First-principles data

1. MnIrSi (010) surface (Pnma), 3.9 Å film: PBE work function φ 4.63 eV
2. MnFe2Co (110) surface (P4mm), 8.0 Å film: PBE work function φ 4.74 eV